BEEF-vdW gives hexagonal chromium monosulfide (CrS) (No. 194) (remark: not the ground state) a min. optical phonon freq. at Γ (imag. as negative) of 145.6 1/cm.